With PBEsol+DMFT, we obtain for Ta2NiAl3 in R-3m a maximum dynamically screened moment of a d shell in the paramagnetic state of 0.057 μ_B, an instantaneous d-shell moment (maximum over sites) of 0.990 μ_B and a mass enhancement m*/m of 1.069. Calculations on CrRbS2 in R3m, rhombohedral (+1% isotropic strain within the (10-10) plane) with PBEsol+DMFT yield a maximum dynamically screened moment of a d shell in the paramagnetic state of 3.160 μ_B and an instantaneous d-shell moment (maximum over sites) of 3.358 μ_B. Calculations on Zr3NbN4 in Pmmm, orthorhombic (keeping the HfZr3N4 lattice) with PBEsol+DMFT yield a maximum dynamically screened moment of a d shell in the paramagnetic state of 0.117 μ_B, an instantaneous d-shell moment (maximum over sites) of 1.611 μ_B and a mass enhancement m*/m of 1.058. With PBEsol+DMFT, we obtain for Mn2As (dimanganese arsenide) in P4/nmm, tetragonal (uniaxially strained by +2% along [100]) a maximum dynamically screened moment of a d shell in the paramagnetic state of 3.679 μ_B and an instantaneous d-shell moment (maximum over sites) of 3.803 μ_B. With PBEsol+DMFT, we obtain for WC-type molybdenum monocarbide (+1% isotropic strain within the (0001) plane) a maximum dynamically screened moment of a d shell in the paramagnetic state of 0.000 μ_B, an instantaneous d-shell moment (maximum over sites) of 1.707 μ_B and a mass enhancement m*/m of 1.064. With PBEsol+DMFT, we obtain for RuY in Pm-3m, cubic a maximum dynamically screened moment of a d shell in the paramagnetic state of 0.105 μ_B, an instantaneous d-shell moment (maximum over sites) of 1.438 μ_B and a mass enhancement m*/m of 1.127. With PBEsol+DMFT, we obtain for V4SiSe8 in F-43m, cubic a maximum dynamically screened moment of a d shell in the paramagnetic state of 0.870 μ_B, an instantaneous d-shell moment (maximum over sites) of 2.006 μ_B and a mass enhancement m*/m of 2.152. With PBEsol+DMFT, we obtain for MnGe in P213 (at 15 GPa) a maximum dynamically screened moment of a d shell in the paramagnetic state of 1.056 μ_B, an instantaneous d-shell moment (maximum over sites) of 2.177 μ_B and a mass enhancement m*/m of 2.373. Calculations on Al5Mn in Amm2, orthorhombic with PBEsol+DMFT yield a maximum dynamically screened moment of a d shell in the paramagnetic state of 0.319 μ_B, an instantaneous d-shell moment (maximum over sites) of 2.009 μ_B and a mass enhancement m*/m of 1.321. With PBEsol+DMFT, we obtain for W2VTa3C3 in P3m1, trigonal a maximum dynamically screened moment of a d shell in the paramagnetic state of 0.113 μ_B, an instantaneous d-shell moment (maximum over sites) of 1.781 μ_B and a mass enhancement m*/m of 1.074. Calculations on SnIr2MnSc2 in P-3m1, trigonal with PBEsol+DMFT yield a maximum dynamically screened moment of a d shell in the paramagnetic state of 3.516 μ_B and an instantaneous d-shell moment (maximum over sites) of 3.655 μ_B. With PBEsol+DMFT, we obtain for V3HfP2 in I4mm, tetragonal a maximum dynamically screened moment of a d shell in the paramagnetic state of 0.540 μ_B, an instantaneous d-shell moment (maximum over sites) of 1.967 μ_B and a mass enhancement m*/m of 1.315. With PBEsol+DMFT, we obtain for NbRhCo4 in F-43m a maximum dynamically screened moment of a d shell in the paramagnetic state of 0.623 μ_B, an instantaneous d-shell moment (maximum over sites) of 1.749 μ_B and a mass enhancement m*/m of 1.866. With PBEsol+DMFT, we obtain for Nb2Ta2Hf in P-1, triclinic a maximum dynamically screened moment of a d shell in the paramagnetic state of 0.146 μ_B, an instantaneous d-shell moment (maximum over sites) of 1.738 μ_B and a mass enhancement m*/m of 1.050. Calculations on Ni2HfB2 in Fmmm, orthorhombic with PBEsol+DMFT yield a maximum dynamically screened moment of a d shell in the paramagnetic state of 0.086 μ_B, an instantaneous d-shell moment (maximum over sites) of 1.075 μ_B and a mass enhancement m*/m of 1.186. With PBEsol+DMFT, we obtain for V3Ti3C5N in P4/mmm, tetragonal a maximum dynamically screened moment of a d shell in the paramagnetic state of 0.424 μ_B, an instantaneous d-shell moment (maximum over sites) of 1.780 μ_B and a mass enhancement m*/m of 1.280. With PBEsol+DMFT, we obtain for TiNbF6 in Fm-3m a maximum dynamically screened moment of a d shell in the paramagnetic state of 1.884 μ_B and an instantaneous d-shell moment (maximum over sites) of 2.039 μ_B. Calculations on NiRuCoAl in Pmmm, orthorhombic with PBEsol+DMFT yield a maximum dynamically screened moment of a d shell in the paramagnetic state of 1.454 μ_B, an instantaneous d-shell moment (maximum over sites) of 1.836 μ_B and a mass enhancement m*/m of 3.594. Calculations on Fe3Cd2Si in R-3m, rhombohedral with PBEsol+DMFT yield a maximum dynamically screened moment of a d shell in the paramagnetic state of 1.884 μ_B, an instantaneous d-shell moment (maximum over sites) of 2.330 μ_B and a mass enhancement m*/m of 5.099. Calculations on PtRu3 in Pm-3m (on the lattice of PtCu3) with PBEsol+DMFT yield a maximum dynamically screened moment of a d shell in the paramagnetic state of 0.098 μ_B, an instantaneous d-shell moment (maximum over sites) of 1.552 μ_B and a mass enhancement m*/m of 1.173. Calculations on CdV2Cl6 in C2/m, monoclinic with PBEsol+DMFT (remark: not the ground state) yield a maximum dynamically screened moment of a d shell in the paramagnetic state of 2.976 μ_B and an instantaneous d-shell moment (maximum over sites) of 3.049 μ_B. With PBEsol+DMFT, we obtain for GaMn3Hf2 in R-3m, rhombohedral a maximum dynamically screened moment of a d shell in the paramagnetic state of 0.725 μ_B, an instantaneous d-shell moment (maximum over sites) of 2.154 μ_B and a mass enhancement m*/m of 1.682. Calculations on FeCaOTe in P2_1/m, monoclinic (keeping the CaFeOSe lattice) with PBEsol+DMFT yield a maximum dynamically screened moment of a d shell in the paramagnetic state of 3.734 μ_B and an instantaneous d-shell moment (maximum over sites) of 3.775 μ_B. With PBEsol+DMFT, we obtain for Co10SiGe in C2/m, monoclinic a maximum dynamically screened moment of a d shell in the paramagnetic state of 0.650 μ_B, an instantaneous d-shell moment (maximum over sites) of 1.564 μ_B and a mass enhancement m*/m of 2.053. Calculations on Ti2WNbSi4 in Pmm2, orthorhombic with PBEsol+DMFT yield a maximum dynamically screened moment of a d shell in the paramagnetic state of 0.115 μ_B, an instantaneous d-shell moment (maximum over sites) of 1.722 μ_B and a mass enhancement m*/m of 1.099. Calculations on NiCuBa2O4 in C2/m, monoclinic (-2% isotropic strain within the (001) plane) with PBEsol+DMFT yield a maximum dynamically screened moment of a d shell in the paramagnetic state of 0.805 μ_B and an instantaneous d-shell moment (maximum over sites) of 0.933 μ_B. Calculations on Ir3RuSr8 in Pm-3m, cubic with PBEsol+DMFT yield a maximum dynamically screened moment of a d shell in the paramagnetic state of 0.208 μ_B, an instantaneous d-shell moment (maximum over sites) of 1.226 μ_B and a mass enhancement m*/m of 1.077. Calculations on Ni3In2Bi in P-6m2 with PBEsol+DMFT yield a maximum dynamically screened moment of a d shell in the paramagnetic state of 0.070 μ_B, an instantaneous d-shell moment (maximum over sites) of 0.962 μ_B and a mass enhancement m*/m of 1.304. With PBEsol+DMFT, we obtain for CrS (chromium monosulfide) in P6_3/mmc, hexagonal (remark: not the ground state) a maximum dynamically screened moment of a d shell in the paramagnetic state of 2.858 μ_B and an instantaneous d-shell moment (maximum over sites) of 3.223 μ_B. With PBEsol+DMFT, we obtain for MoAl5 in R-3c a maximum dynamically screened moment of a d shell in the paramagnetic state of 0.097 μ_B, an instantaneous d-shell moment (maximum over sites) of 1.727 μ_B and a mass enhancement m*/m of 1.052. Calculations on Al2CuRu in Fm-3m, cubic with PBEsol+DMFT yield a maximum dynamically screened moment of a d shell in the paramagnetic state of 0.077 μ_B, an instantaneous d-shell moment (maximum over sites) of 1.352 μ_B and a mass enhancement m*/m of 1.096. With PBEsol+DMFT, we obtain for Rh2Mn in C2/m, monoclinic (remark: not the ground state) a maximum dynamically screened moment of a d shell in the paramagnetic state of 3.568 μ_B and an instantaneous d-shell moment (maximum over sites) of 3.755 μ_B.